Computed values

PBEsol on r²SCAN+rVV10 geometries predicts that RP-phase Sr4Ti3O10 with 1 Pb_Sr per 2 f.u. (stress-free, space group P1, the ideal Ruddlesden-Popper cell's axes a ≤ b) (remark: not checked against measurements) has an a-axis Born effective charge averaged over the Ti atoms of 7.15 e, an average Born dynamical charge of Ti along b of 7.00 e, an average Born effective charge of Ti along the c axis of 6.36 e, an a-axis Born effective charge averaged over the O atoms of -3.19 e, an average Born dynamical charge of O along b of -3.14 e and an average Born effective charge of O along the c axis of -3.03 e.